Calculated properties

Formula  Space group  Case  Theory  Result
karrooite (MgTi2O5)  Cmcm  (010)-plane biaxial strain: -0.8%  rigid-ion Morse (force field)  energy relative to the unstrained cell 1.587 meV/atom; mean in-plane stress, positive in tension -2.765 GPa
BaZn2As2  P-3m1  -2% biaxial strain in the (0001) plane  DFT (LDA)  energy relative to the unstrained cell 7.668 meV/atom; mean in-plane stress, positive in tension -2.831 GPa
CS2  Pa-3  (001)-plane biaxial strain: +1.6%  rev-vdW-DF2  energy relative to the unstrained cell 0.230 meV/atom; mean in-plane stress, positive in tension 0.160 GPa
TlSe-type In0.5Ga0.5Te  -  (100)-plane biaxial strain: -3%  DFT-PBEsol  energy relative to the unstrained cell 11.87 meV/atom; mean in-plane stress, positive in tension -2.232 GPa
Hf5ZrSn2Ge (hafnium zirconium tin germanide)  Amm2  -2.4% strain applied along the [010] axis  SevenNet-0 (machine-learned potential)  energy relative to the unstrained cell 2.264 meV/atom; uniaxial stress, positive in tension -1.363 GPa
α-HgS  -  (11-20)-plane biaxial strain: +0.75%  rev-vdW-DF2  energy relative to the unstrained cell 0.379 meV/atom; mean in-plane stress, positive in tension 0.331 GPa
Sb8Se5STe6  Cm  +1.5% uniaxial strain along [100]  rev-vdW-DF2  energy relative to the unstrained cell 0.550 meV/atom; uniaxial stress, positive in tension 0.412 GPa
Li3VO4 (lithium vanadium oxide)  P2/c  under uniaxial strain of -3% in the [010] direction, other dimensions fixed  PET-MAD-S 1.6+D3(BJ) (machine-learned potential)  energy relative to the unstrained cell 4.841 meV/atom; uniaxial stress, positive in tension -6.691 GPa
CsUAuTe3 (cesium uranium gold telluride)  Cmcm  (010)-plane biaxial strain: +1.2%  SevenNet-0 (machine-learned potential)  energy relative to the unstrained cell 1.143 meV/atom; mean in-plane stress, positive in tension 0.404 GPa
In5GaAs3Sb3  Pmm2  +0.75% biaxial strain in the (100) plane  DFT-PBEsol  energy relative to the unstrained cell 1.006 meV/atom; mean in-plane stress, positive in tension 0.723 GPa
K2Li2SrP2 (potassium lithium strontium phosphide)  R-3m  (0001)-plane biaxial strain: -3%  PET-MAD-S 1.6 (machine-learned potential)  energy relative to the unstrained cell 10.37 meV/atom; mean in-plane stress, positive in tension -1.795 GPa
intermetallic Hf2CrMn3  R-3m  (10-10)-plane biaxial strain: -1.2%  PET-OMat-S (machine-learned potential)  energy relative to the unstrained cell 3.501 meV/atom; mean in-plane stress, positive in tension -3.318 GPa
Ag2HgSiSe3Te  Cm  (010)-plane biaxial strain: -0.75%  DFT-r2SCAN  energy relative to the unstrained cell 0.701 meV/atom; mean in-plane stress, positive in tension -0.531 GPa
In3AlNAs3  P3m1  under biaxial strain of +2.4% in the (0001) plane, other dimensions fixed  DFT-PBEsol  energy relative to the unstrained cell 12.34 meV/atom; mean in-plane stress, positive in tension 3.342 GPa
CdSiN2  I-42d  (001)-plane biaxial strain: -1.2%  PET-MAD-S 1.6 (machine-learned potential)  energy relative to the unstrained cell 2.573 meV/atom; mean in-plane stress, positive in tension -2.944 GPa
ordered Mg0.5Zn0.5S  P-4m2  (001)-plane biaxial strain: -0.75%  SCAN  energy relative to the unstrained cell 0.763 meV/atom; mean in-plane stress, positive in tension -0.680 GPa